rev-vdW-DF2 gives AlFI adspecies on the Al termination of NiAl(100) (remark: some starts fell apart, so it may be short-lived) a shortest Al(adsorbate)–Al(surface) bond length of 2.59 Å, a shortest interfacial I–Al bond, adsorbate I to surface Al of 2.71 Å, an adsorbate Al–F bond length of 1.67 Å and an adsorbate Al–I bond length of 2.83 Å.